Calculations on Cu3MgO4 (space group Pmm2, No. 25) with r²SCAN+U yield a largest sphere-integrated spin magnetic moment of 0.69 Bohr magnetons.
With r²SCAN+SOC, we obtain for BrIK4O (space group I4mm, No. 107) a r2SCAN band gap with spin-orbit coupling of 1.61 eV.
In experiments on Ca2O9PbSi3 (P-1), the density is 4.31 g/cm³ (margarosanite). With r2SCAN, we obtain for margarosanite (Ca2O9PbSi3) a shear modulus G of 40.4 GPa, an elastic modulus (E) of 102 GPa, a Poisson ratio of 0.26, a mass per unit volume of 4.35 g cm⁻³, an inverse volume compressibility of 70.2 GPa and a universal anisotropy index A^U of 0.67.
Calculations on CdFrLiSe2 (space group I-4m2, No. 119) with r²SCAN+rVV10 yield a zz component of the Fr electric-field-gradient tensor in its principal axis system of -4.22 ×10²¹ V/m², an EFG asymmetry parameter η at the Fr site of 0.00, a zz component of the Li electric-field-gradient tensor in its principal axis system of -0.025 ×10²¹ V/m², an EFG asymmetry parameter η at the Li site of 0.00, an absolute value of the nuclear quadrupole coupling constant of lithium of 0.024 MHz and a position of the highest-frequency peak in the lithium NQR spectrum of 0.012 MHz.
Calculations on IrLu3O7 (space group P21/m, No. 11) with r2SCAN yield a C46 of -11.6 GPa.
Calculations on La3S2Sb (space group Immm, No. 71) with r²SCAN+rVV10 yield an average QTAIM charge of La of 1.58 e, an average QTAIM charge of Sb of -1.69 e and an average QTAIM charge of S of -1.53 e.
Calculations on LiRbSe3Zr (space group P21/m, No. 11) with r²SCAN+SOC yield a valence-band spin splitting of 0.00 meV, a coefficient α of the SOC-induced valence-band spin splitting of 0.00 eV Å, a spin splitting of the conduction band of 0.00 meV and a linear spin-splitting coefficient of the conduction band of 0.00 eV Å.
With r²SCAN+U+rVV10, we obtain for Br6CrSnTl (space group P312, No. 149) an average volume of thallium atoms by Bader partitioning of 32.8 Å³, an average volume of chromium atoms by Bader partitioning of 10.3 Å³, an average volume of tin atoms by Bader partitioning of 23.9 Å³ and an average volume of bromine atoms by Bader partitioning of 37.7 Å³.
Calculations on CGe2Ti2Y2 (space group I4/mmm, No. 139) with r2SCAN yield an unscreened Drude plasma energy of 2.22 eV, a lowest principal unscreened plasma frequency of 2.15 eV, a lowest plasmon excitation energy of 16.50 eV, a solar absorptance αs (opaque) of 51 %, a luminous transmittance T_lum for a 10 nm thin film of 24 % and a hyperbolic bandwidth of 0.00 eV.
With r²SCAN+rVV10, we obtain for K2USnTe4 (space group P2/m) an energy separation to the next valence band of the same spin of 0.01 eV.
With r²SCAN+rVV10, we obtain for CeCs2S6Y2 (space group C2/m, No. 12) a hole eff. mass (11° from a) of 1.2 m_e, a hole effective mass along b of 2.0 m_e and a hole eff. mass (11° from ab-plane normal) of 6.5 m_e.
With r2SCAN, we obtain for Mn (space group Im-3m, No. 229) an average manganese spin moment with its induced spin polarisation included of 3.86 Bohr magnetons.
With r²SCAN+U, we obtain for Bi2FeO6Sn (space group P21/c, No. 14) an average QTAIM charge of Bi of 1.94 e, an average QTAIM charge of Fe of 1.48 e, an average QTAIM charge of Sn of 2.52 e and an average QTAIM charge of O of -1.31 e.
Calculations on AsCeCuH (space group P-3m1, No. 164) with r2SCAN yield a number of electrons in occupied 5d states per Ce atom of 2.1, a number of electrons in occupied 4f states per Ce atom of 1.2, an occupied Ce 4f band centre relative to EF of -0.35 eV, a number of electrons in occupied 3d states per Cu atom of 9.7, an occupied Cu 3d band centre relative to EF of -3.47 eV and a number of electrons in occupied 4s states per As atom of 1.5.
With r²SCAN+rVV10, we obtain for Y2IrTe (space group R3m) a Re εr at 633 nm wavelength of 6.8 and an ε″(633 nm) of 10.
Calculations on Ni15SnSb4 (space group P4/mmm) with r2SCAN yield a minimum nickel–antimony bond distance d_min of 2.59 Å, a nearest-neighbour Ni–Ni distance of 2.60 Å and a minimum nickel–tin bond distance d_min of 2.61 Å.
Calculations on CoKNaO3 (space group C2/c, No. 15) with HSE06 yield a calculated smallest direct band-gap energy Eg,dir of 2.35 eV.
With r2SCAN, we obtain for As4CuGe2Si (space group Fmm2, No. 42) a plasma frequency of 3.52 eV, a square root of the mean-square Fermi velocity of 6.67 ×10⁵ m/s, a ρλ of 28.4 ×10⁻¹⁶ Ω m², a minimum plasma frequency of 2.06 eV, a plasma frequency along the direction where it is highest of 5.20 eV and a ρ0λ along the best axis of 14.2 ×10⁻¹⁶ Ω m².
Calculations on GeO2 (space group Pna21, No. 33) with r²SCAN shifted to the HSE06 gap yield a direct optical absorption onset E_onset at 1 μm⁻¹ of 6.03 eV, a calculated absorption onset energy minus bandgap of 0.37 eV, a direct optical absorption onset E_onset at 10 μm⁻¹ of 6.42 eV, a direct absorption coefficient at 589 nm of 0.00 per μm and an ideal PCE at 0.5 μm absorber thickness (direct transitions only) of 0.0 %.
Calculations on Mg2SrY (space group P4/mmm, No. 123) with r2SCAN yield an interband ε2 at 3 eV of 9.0 and an interband ε2 at 5 eV of 3.1.
Calculations on Ga2Mg3Sr (space group C2/m, No. 12) with r2SCAN yield a cell volume per atom of 24.1 Å3/atom.
With r²SCAN+rVV10, we obtain for Br5KLiPu (space group C2/c, No. 15) a volume magnetization μ0M of 0.22 T.
Calculations on LaS4SrY2 (space group P2/m, No. 10) with r2SCAN yield a Re εr at 633 nm wavelength of -2.8 and an ε″(633 nm) of 2.2.
With r²SCAN+rVV10, we obtain for AlAuBr3Cl (space group P1, No. 1) a heat of formation of -0.93 eV per atom.